amorphous SiO2 with 4.1 OH per nm², N atom (in C5H15N2Si; bonded to 2 C and Si; accepting an H bond from O) of the adsorbed product of the step O-H* + SiMe2(NMe2)2 → O-SiMe(NMe2)2* + CH4, coverage 0.69 per nm²; r2SCAN ΔSCF on r2SCAN+rVV10 geometries (remark: not checked against measurements; one small patch, and a learned potential made the glass; the surface is metastable, as it has a lower form; the product may have lower forms); N 1s binding energy shift relative to N bonded to 2 C and one Si in gas-phase SiMe2(NMe2)2 0.76 eV; ΔBE_initial(N 1s) vs. N bonded to 2 C and Si in SiMe2(NMe2)2(g) 1.46 eV; relaxation part of the N 1s BE shift with respect to N bonded to 2 C and one Si in gas-phase BDMADMS -0.70 eV
a-Si3N4 surface bearing 4.3 NH2 groups and 4.3 NH groups per nm², reaction MoCl5 → MoCl5* (in which the surface's Si-N bond parts), surface cell area 1.16 nm²; optB88-vdW//r2SCAN+rVV10 (remark: r2SCAN+rVV10 missed its lab check on barriers; its edge-sharing tetrahedra may be unusually reactive; one patch of a glass that a learned potential made; the slab has a lower form); ΔE‡ relative to the separated reactants -1.09 eV
Ge–Si bond oxidation by peracetic acid in water (GeH2(SiH3)–SiH3 cluster model of SiGe), +3 explicit H2O, 1 M etchant, 1-step oxidation; PBE0-D3(BJ)/SMD//B3LYP-D4 (remark: this method missed its lab check); Gibbs free energy of the reactant complex relative to the separated reactants at 25 °C 22.5 kJ/mol; Gibbs energy of the transition state relative to the separated reactants (Ge-O forms, Si-O forms, Ge-Si breaks, O-O breaks and 2 H transfers, 25 °C) 98.6 kJ/mol; product-complex free energy at 25 °C, referenced to the free reactants -381.0 kJ/mol
3C-SiC crystal (F-43m) with 1.5×10²¹ tin atoms per cubic centimeter incorporated on 3.12% of its carbon sites, periodic dopants in charge state q = 0, undoped lattice parameters from r2SCAN, w/o SOC; HSE06 on r2SCAN geometries (remark: not checked against measurements; the valence band edge is ill-defined); computed mean energy of the lowest Sn p level in the gap (above the valence band edge) 0.370 eV; computed bottom of the lowest Sn p level in the gap (above the valence band edge) 0.37 eV; computed top of the lowest Sn p level in the gap (above the valence band edge) 0.37 eV; filling of the lowest Sn p level in the gap 100 %; share on Sn of the lowest Sn p level in the gap 37 %
low-density amorphous structure of InGaZnO4 at 5.24 grams per cubic centimetre, O atom (of a hydroxyl; neighbours In at 2.11 Å (which has 5 O), Zn at 2.17 Å (4 O), Zn at 2.19 Å (4 O); H at 0.973 Å; 0.97 Å from the defect) at interstitial H (charge +1; as a hydroxyl; nearest metals In at 2.6 Å, Zn at 2.7 Å, Zn at 2.7 Å, Zn at 2.7 Å and Ga at 3.3 Å); r2SCAN ΔSCF (remark: a learned potential made the glass; without the cell's charged background, about 0.2 eV higher per unit of positive charge); O 1s binding energy relative to the average for oxygen in the defect-free film 2.01 eV
SF6-adsorbed hydroxylated α-Al2O3 (0001) surface, 15.3 bridging OH groups/nm², intact molecule, surface coverage 0.73 nm^-2; ωB97M-V//r2SCAN+rVV10 (remark: not checked against measurements); binding energy to the surface (negative if bound) -0.27 eV
gaseous GeMe3(OH), name: hydroxytrimethylgermane; ωB97M-V without VV10//ωB97X-D3(BJ) (remark: not checked against measurements); rotationally averaged electronic polarisability in the static limit 10.9 Å3
bare Ru(0001), reaction TiCl2* → TiCl* + Cl* (further dissociation; following TiCl4 → TiCl3* + Cl* and then TiCl3* → TiCl2* + Cl*; the grafted Ti is bonded to four Ru of the surface), 1.01 nm² cell; RPBE//r2SCAN+rVV10 (remark: not checked against measurements); Δ_rE 0.78 eV; reaction energy for forming the product at the most favorable site found 0.41 eV